Computed values

crystal, space group, system, theory, remark, E_f [eV]
Nb2OC, #44, "neutral O vacancy (VO), 36-atom cell, μ_i = μ_i(pure element)", DFT (LDA), doubtful: it includes the strain energy of another functional's geometry, 5.95
Zr2PbMgS6, #6, "neutral Pb self-interstitial (Pb_i), 30-atom cell, μ_i = μ_i(pure element)", DFT (PBEsol), -, 0.22
IrTiSi2, #26, "neutral Ti vacancy (VTi), 32-atom cell, μ_i = μ_i(pure element)", PET-OMat-S (machine-learned potential), -, 1.34
hafnium silicate, #141, "neutral Si vacancy (VSi), 36-atom cell, μ_i = μ_i(pure element)", r2SCAN+D3(BJ), doubtful: it includes the strain energy of another functional's geometry, 16.09
ordered Ga1.5Al0.5O3, #146, "neutral O vacancy (VO) (site 1 of 2), 40-atom cell, μ_i = μ_i(pure element)", DFT (r2SCAN), -, 5.71
Ga2TeSe, -, "neutral Se vacancy in a sheet, 36-atom cell, from the pure elements", PET-OMat-S (machine-learned potential), -, 2.89
Li4GeO4, Cmcm, "neutral Ge vacancy, 36-atom cell, from the pure elements", DFT (PBE), doubtful: it includes the strain energy of another functional's geometry, 11.85
β-SrSi2, I41/amd, "neutral Si vacancy, 30-atom cell, Sr-rich", r2SCAN+rVV10, doubtful: it includes the strain energy of another functional's geometry, 0.00
Ni3Co3MoTa, #38, "neutral Co on the Mo site (CoMo), 32-atom cell, μ_i = μ_i(pure element)", DFT (r2SCAN), doubtful: it includes the strain energy of another functional's geometry, -0.02
CuInGeSe4, I-4, "neutral In vacancy, 35-atom cell, from the pure elements", DFT (LDA), doubtful: it includes the strain energy of another functional's geometry, 3.60
GeSi4C, P3m1, "neutral C vacancy, 24-atom cell, from the pure elements", DFT (PBEsol), -, -1.16
Al8C3Si3, #2, "neutral Si vacancy (VSi) (8-fold site), 28-atom cell, μ_i = μ_i(pure element)", r2SCAN+rVV10, doubtful: it includes the strain energy of another functional's geometry, 0.09
Li2TaNbO6, R3, "neutral Nb-on-Ta antisite, 40-atom cell, from the pure elements", DFT (PBEsol), -, 0.54
Mg2ZnS3, Immm, "neutral Mg vacancy, 30-atom cell, from the pure elements", PET-OMAD-S (machine-learned potential), -, 4.57
RuRhGa2, Fm-3m, "neutral Rh vacancy, 32-atom cell, from the pure elements", DFT (PBEsol), doubtful, 1.98
AuAgO, #67, "neutral Ag vacancy (VAg), 24-atom cell, μ_i = μ_i(pure element)", DFT (PBEsol), -, 0.35
ordered Sn0.5Ge0.5O, #129, "neutral O vacancy (VO) (next to 4 Sn), 32-atom cell, μ_i = μ_i(pure element)", DFT (LDA), -, 4.10
PbMg2S3O12, P63/m, "neutral H interstitial, 36-atom cell, from the pure elements", DFT (PBEsol), doubtful: it includes the strain energy of another functional's geometry, 2.42
ordered BaZr0.5Ti0.5O3, #225, "neutral Zr vacancy (VZr), 40-atom cell, μ_i = μ_i(pure element)", r2SCAN+rVV10, -, 16.76
TiGeO4, #113, "neutral Ge vacancy (VGe), 24-atom cell, μ_i = μ_i(pure element)", DFT (r2SCAN), -, 11.21
lanthanum copper oxyselenide, #129, "neutral Se vacancy (VSe), 32-atom cell, μ_i = μ_i(pure element)", DFT (PBE), -, 2.46
ordered Sn0.5Ge0.25Si0.25, #160, "neutral Sn on the Si site (SnSi), 28-atom cell, μ_i = μ_i(pure element)", SevenNet-l3i5 (machine-learned potential), -, -0.03
Al8MoTi3, #44, "neutral Al vacancy (VAl) (site 4 of 8), 24-atom cell, μ_i = μ_i(pure element)", MACE-MPA-0 (machine-learned potential), -, 2.09
ordered Hf0.25Zr0.75SiS, #107, "neutral Si vacancy (VSi), 24-atom cell, μ_i = μ_i(pure element)", DFT (PBEsol), doubtful, 2.29